{"compound": "underdense amorphous InGaZnO4 of density 5.24 g/cm³", "system": "Zn atom (bonded to 4 O; 2.37 Å from the defect) at interstitial H (charge -1; as a hydroxyl; nearest metals Zn at 2.4 Å, Zn at 2.4 Å, Ga at 2.7 Å, In at 3.0 Å and Zn at 3.4 Å)", "method": "r²SCAN", "remark": "not checked against measurements; a learned potential made the glass; metals trap two of the electrons, and in HSE06 such forms are almost never as stable as charge +1; includes a lasting rearrangement of the glass; without the cell's charged background, about 0.2 eV higher per unit of positive charge; with the core hole its sign may differ", "ΔEB(Zn 1s, initial state) with respect to the pristine-film Zn average [eV]": -0.55, "Zn 1s binding energy shift in the initial-state approximation, relative to the same atom without the defect [eV]": -0.37}
{"compound": "m-hafnium(IV) oxide", "system": "Re at the Hf position (ReHf), M_tot = 3 μ_B at q = -2, M_tot = 2 μ_B at q = -3, metastable state at q = -3", "method": "DD-r2SCAN", "remark": "one charge is never the lowest (negative U); the spin is unsure", "(2-/3-) CTL above the VBM [eV]": 6.12, "(2-/3-) CTL below the CBM [eV]": 0.46}
{"compound": "thermal ALD of NiSi2 on Si-terminated NiSi2(111) from NiCl2, then SiCl4, then H2", "system": "doses: 10 Pa for 2 s then 100 Pa for 10 s then 100 Pa for 10 s, with 5 s purges", "method": "a mean-field microkinetic model on r2SCAN+rVV10//rev-vdW-DF2 (worse than guessing on published processes)", "remark": "this model missed its lab check; growth from the precursor alone may be false; some by-products' volatility is assumed; saturation is unsure, as dense layers rebuild the surface; no growth of NiSi2; that may be false, as this functional puts deposition too far uphill; not yet steady", "net number of Ni atoms deposited per unit area per cycle at 100 °C [atoms/nm²]": 0.040, "net number of Si atoms deposited per unit area per cycle at 100 °C [atoms/nm²]": -0.016}
{"compound": "the reaction Rh(acac)(cod)* + H* → Rh(cod)* + Hacac* on Rh(111)", "system": "Hacac: acetylacetone (enol), acac: acetylacetonate, cod: 1,5-cyclooctadiene", "method": "harmonic transition-state theory on r2SCAN+rVV10//rev-vdW-DF2", "remark": "the same calculation in rev-vdW-DF2 missed its lab check on barriers; the path may rise further; a lower path, on which other bonds change too, may exist; only an estimate, as no saddle converged; the slab's lower magnetic state isn't used", "log10(kf/s⁻¹) at 200 °C, per site at unit coverages": -4.0, "log10(kf/s⁻¹) at 300 °C, per site at unit coverages": -0.7, "log10(kf/s⁻¹) at 400 °C, per site at unit coverages": 1.7, "log10 of the reverse rate coefficient in s⁻¹ per surface site at 300 °C, for unit coverages of the reacting species": 2.0}
{"compound": "the reaction Ru(C2H5)Cp(CO)2* → Ru(C2H5)(CO)2* + (Cp)* on Ru(0001) precovered with 7.5 H per nm²", "system": "1.59 nm² cell", "method": "harmonic transition-state theory on RPBE//rev-vdW-DF2", "remark": "DFT didn't follow the whole path; may be too fast, as any rise to the separated fragments isn't counted", "log10 kf(200 °C) in s⁻¹": 6.1, "log10 kf(300 °C) in s⁻¹": 7.3, "log10 kf(400 °C) in s⁻¹": 8.2, "log₁₀ of the reaction probability per gas-surface collision at 300 °C, without blocking by the layer": -12.1}
{"compound": "C15 Cr2Ti", "system": "single-crystalline, (111) top surface, in-plane current with I ⟂ [10-1], specularity parameter p = 0 at all surfaces", "method": "r2SCAN + a Boltzmann size-effect model", "remark": "not checked against measurements; its bulk resistivity comes from a calculation that missed its lab check", "295 K resistivity of a 5 nm-thick film [μΩ-cm]": 26.0, "295 K resistivity of a 10 nm-thick film [μΩ-cm]": 20.2, "295 K resistivity of a 20 nm-thick film [μΩ-cm]": 17.1}
{"compound": "amorphous oxide with a metal composition of In:Ga:Zn = 1:3:2", "system": "O atom (bonded to 2 Ga and 1 Zn; 2.86 Å from the defect) at an O vacancy holding two H (charge +2; as one H on metal and a hydroxyl; the missing O was bonded to 2 Ga and 1 Zn; nearest metals Ga at 1.9 Å, Ga at 2.0 Å, Zn at 2.9 Å, Ga at 3.3 Å and Ga at 3.3 Å)", "method": "LAK on r2SCAN geometries", "remark": "such values missed their lab check; a learned potential made the glass", "NQCC C_Q for ¹⁷O [MHz]": 4.88}
{"compound": "tellurium–iodine neutral-atom pair in isolation", "system": "sign convention: + for a positive I end, state: lowest found", "method": "scalar-relativistic r2SCAN", "dipole moment at R = 0.35 Å [D]": 0.16, "dipole moment at R = 0.4 Å [D]": 1.88, "dipole moment at R = 0.45 Å [D]": 0.11, "dipole moment at R = 0.5 Å [D]": -0.03, "dipole moment at R = 0.6 Å [D]": 0.04, "dipole moment at R = 0.7 Å [D]": 0.07}
{"compound": "the reaction SiHN(CH3)2* → SiN(CH3)2* + H* on Mo(111)", "method": "optB88-vdW//rev-vdW-DF2", "remark": "the same calculation in rev-vdW-DF2 missed its lab check", "activation energy from the adsorbed reactant [eV]": 0.19}
{"compound": "elemental silicon (Si)", "system": "vacancy–O complex (Va_Si–O_i), charge +1, spin 1/2, about C2v symmetry, nucleus: Si with 3 Si at 2.32 to 2.33 Å, with the most spin, mean of 2 alike", "method": "HSE06", "spin-up minus spin-down electron count in the atom's Voronoi cell [electrons]": 0.326, "s-orbital spin population in the atom's PAW sphere [electrons]": 0.010, "spin-up minus spin-down p occupation in the atom's PAW sphere [electrons]": 0.108, "d-orbital spin population in the atom's PAW sphere [electrons]": -0.001}
{"compound": "hydrogen-terminated GaN(000-1) surface", "system": "reaction Mg(C5H5)2(g) + H* → MgC5H5* + C5H6(g) (exchange with a surface group; the molecule's C atom bonds to the surface group's H atom, and the rest of the molecule stays on the surface) at a surface N atom, 75% H coverage of the top-layer atoms, lateral cell area 1.05 nm²", "method": "RPBE//r2SCAN+rVV10", "remark": "not checked against measurements", "adsorption energy before reaction (negative if bound) [eV]": 0.51, "overall reaction energy, from separated reactants to separated products [eV]": 0.32, "energy of the adsorbed products relative to the separated reactants, before desorption [eV]": 1.66}
{"compound": "gas-phase reaction e + RuCl(CO)4 → CO⁺ + RuCl(CO)3 + 2e", "method": "PBE0-D3(BJ)//ωB97X-D3(BJ)", "remark": "not checked against measurements", "thermodynamic energy threshold E_thr at 0 K [eV]": 15.12}
{"compound": "α-cristobalite SiO2(101) surface with 4.9 single silanols/nm²", "system": "etch step (*O)2SiF2 + CHF3(g) → (*O)SiF3 + *OCHF2 (CHF3 breaking the Si-O back bond; once the site has reacted with 1 HF), 1.63 nm² supercell", "method": "rev-vdW-DF2//r2SCAN+rVV10", "remark": "not checked against measurements", "reactant adsorption energy (negative if bound) [eV]": -0.24, "E(product) − E(separated reactants) [eV]": 0.04, "reaction energy ΔE at the best site identified (product minus isolated reactants) [eV]": -0.09}
{"compound": "the gas-phase silylation YCl3 + Si2H6 → Y(SiH3)Cl2 + SiH3Cl", "method": "CCSD(T)//ωB97X-D3(BJ)", "remark": "not checked against measurements", "ΔrH(298 K) [kJ/mol]": 140.5}
{"compound": "reaction IrO2Br(g) + e⁻ → IrO2⁺(g) + Br(g) + 2e⁻", "method": "CCSD(T)//ωB97X-D3(BJ)", "remark": "not checked against measurements; some of this molecule's thresholds have a large triples correction", "thermodynamic energy threshold E_thr at 0 K [eV]": 13.33}
{"compound": "indium monoarsenide (InAs)", "system": "Cl at the As position (ClAs)", "method": "r2SCAN+rVV10 with HSE06 band edges + a hydrogenic model with r2SCAN's band mass", "remark": "spin-orbit coupling matters here, and is left out; this method missed its lab check", "(2+/+) CTL above the VBM [eV]": 0.41, "(2+/+) CTL below the CBM [eV]": 0.01, "(+/0) CTL above the VBM [eV]": 0.42, "(+/0) CTL below the CBM [eV]": 0.00}
{"compound": "glassy ZrO2", "system": "one N2 molecule, bottleneck of one cell, ring = 6 Zr + 6 O, d(bottleneck center–nearest atom) = 1.32 Å in the unperturbed host, guest–host d_min = 2.09 Å for N···O", "method": "rev-vdW-DF2 on r2SCAN+rVV10 geometries", "remark": "not checked against measurements; a learned potential made the glass; bonds of the glass change; for the intact gas, which may also react with the glass; a lower path may be missing", "overall permeation barrier along the optimal minimum-energy path (MEP) through the glass, referenced to the isolated gas species [eV]": 5.21, "overall diffusion barrier along the optimal minimum-energy path (MEP) through the glass, referenced to the lowest-energy site [eV]": 4.04}
{"compound": "V_O near the interface of HfO2/SiO2 on Si0.5Ge0.5(001) pseudomorphically strained to Si", "system": "0.1 Å into the amorphous SiO2 from interface 1, the upper (001) face of Si0.5Ge0.5 against SiO2, at a site bonded to 2 Si, Fermi level at the VBM of Si0.5Ge0.5, against O2 molecules", "method": "r²SCAN", "remark": "one site in one model; not checked against measurements", "E_f (q = 0) [eV]": 4.65, "E_f (q = -1) [eV]": 7.07}
{"compound": "tetragonal Al2Zr3", "space_group": "P42/mnm, #136", "system": "geometry optimized at the r²SCAN level", "method": "PBEsol + Boltzmann transport with a constant mean free path", "remark": "not checked against measurements", "transverse Lorentz-force magnetoresistance Δρ/ρ (mean over three axes, B × MFP = 100 T nm) [%]": 3.9, "transverse Lorentz-force magnetoresistance Δρ/ρ (mean over three axes, B × MFP = 1000 T nm) [%]": 71, "orbital Δρ/ρ (B ∥ I, three-axis average, Bℓ = 100 T nm) [%]": 1.9, "orbital Δρ/ρ (B ∥ I, three-axis average, Bℓ = 1000 T nm) [%]": 24}
{"compound": "amorphous oxide with a metal composition of In:Ga:Zn = 4:1:1", "system": "O atom (neighbours Ga at 1.88 Å (which has 4 O), In at 2.10 Å (5 O), In at 2.11 Å (4 O); 2.62 Å from the defect) at an O vacancy (charge 0; the missing O was bonded to 4 In; nearest metals In at 1.7 Å, In at 1.9 Å, In at 2.4 Å, In at 2.7 Å and In at 3.5 Å)", "method": "r2SCAN with a full core hole", "remark": "such values missed their lab check; a learned potential made the glass", "O K-edge XAS onset shift vs. the same atom in the defect-free structure [eV]": -0.34, "O K-edge XAS spectral centroid relative to that of the same atom in the absence of the defect [eV]": -0.36}
{"compound": "sinoite (disilicon dinitride oxide)", "system": "P at the Si position (PSi)", "method": "G0W0 from r2SCAN + r2SCAN relaxation energies", "remark": "the host's gap may be too narrow; not converged with the cell's size; not checked against measurements", "(+/-) CTL above the VBM [eV]": 5.26}
{"compound": "2H-MoTe2:As (P63/mmc, [As] = 5.4×10²⁰ cm⁻³, 2.08% of Te sites)", "system": "periodically doped bulk layered solid, neutral dopants, cell held at the pristine r2SCAN+rVV10 size and shape, no spin-orbit interaction", "method": "r2SCAN on r2SCAN+rVV10 geometries", "remark": "not checked against measurements", "doping shift ΔEv of the lowest-energy component of the split VB edge [eV]": -0.316, "Bloch spectral weight of the lowest level of the split VBM [%]": 19, "shift of the second-lowest VBM sublevel (doped − undoped) [eV]": 0.128, "spectral weight w of the second-lowest-lying state split from the VB edge [%]": 79}
{"compound": "gaseous In(NCO)", "system": "name: (isocyanato)indium", "method": "r2SCAN-D4//ωB97X-D3(BJ)", "remark": "not checked against measurements", "vertical IP [eV]": 9.37, "adiabatic ionisation energy [eV]": 9.35, "vertical first electron affinity [eV]": 0.62, "adiabatic EA [eV]": 0.71, "negative-ion vertical detachment energy [eV]": 0.81}
{"compound": "added Mg atom in a-W2N", "system": "initial guess: largest voids, structure relaxed, mean across sites", "method": "r²SCAN", "remark": "a learned potential made the glass", "QTAIM charge of Mg at the equilibrium position [e]": 1.68, "volume assigned to magnesium at rest by Bader partitioning of the charge density [Å3]": 4.9, "local moment on the Mg atom at its resting site [μB]": 0.0, "relaxed NN distance around Mg [Å]": 2.07}